Computed values

When NaFe2Sb2 [I4/mmm] (+0.8% uniaxial strain along [100]) is calculated with PET-OMat-S (machine-learned potential), the strain energy is -0.042 meV/atom and the uniaxial stress σ (positive in tension) is -0.032 GPa.
When tetragonal Er1 Ga4 Ti2 [I4/mmm] (+0.5% biaxial strain in the (001) plane) is calculated with SevenNet-0 (machine-learned potential), the strain energy is 0.288 meV/atom and the half-trace of the in-plane stress tensor (compression negative) is 0.514 GPa.
We ran LDA on SnGe [Amm2] (-1.5% uniaxial strain along [100], other dimensions held) (remark: doubtful) and found that its strain energy is 2.070 meV/atom.
We ran MACE-MPA-0+D3(BJ) (machine-learned potential) on monoclinic gold(III) chloride (AuCl₃) [P2₁/c] (+1% biaxial strain in the (001) plane) and found that its strain energy is 0.286 meV/atom and its half-trace of the in-plane stress tensor (compression negative) is 0.160 GPa.
We ran PBEsol on MgGeO3 [Pbca] (-1.5% biaxial strain in the (001) plane) and found that its strain energy is 3.380 meV/atom and its half-trace of the in-plane stress tensor (compression negative) is -3.203 GPa.
When rhombohedral Hf3 N8 Si3 [R3] (+1.5% biaxial strain in the (0001) plane) is calculated with PET-OMAD-S (machine-learned potential), the strain energy is 3.681 meV/atom and the half-trace of the in-plane stress tensor (compression negative) is 3.353 GPa.
We ran PET-OMat-S (machine-learned potential) on Fe2CoGe [F-43m] (+2% uniaxial strain along [001]) and found that its strain energy is 1.861 meV/atom and its uniaxial stress σ (positive in tension) is 2.513 GPa.
We ran r²SCAN+D3(BJ) on monoclinic C₁₀H₁₀O₂S₂ [C2/c] (+1.5% biaxial strain in the (010) plane, other dimensions held) and found that its strain energy is 0.493 meV/atom and its half-trace of the in-plane stress tensor (compression negative) is 0.485 GPa.
When orthorhombic Ag3 Cu1 Mo2 Te8 [F222] (-1% biaxial strain in the (010) plane) is calculated with rev-vdW-DF2, the strain energy is 1.251 meV/atom and the half-trace of the in-plane stress tensor (compression negative) is -0.633 GPa.
We ran PET-OMAD-S (machine-learned potential) on monoclinic Co1 Mo4 Ni1 Ru6 [Cm] (-1.5% uniaxial strain along [001]) and found that its strain energy is 2.270 meV/atom and its uniaxial stress σ (positive in tension) is -3.633 GPa.
When tetragonal Al1 Ni4 Si3 Y2 [P-4m2] (+0.8% biaxial strain in the (001) plane) is calculated with r2SCAN, the strain energy is 1.077 meV/atom and the half-trace of the in-plane stress tensor (compression negative) is 1.561 GPa.
When D022 TaPd₃ (+0.8% uniaxial strain along [100]) is calculated with EAM (force field), the strain energy is -0.363 meV/atom and the uniaxial stress σ (positive in tension) is -0.891 GPa.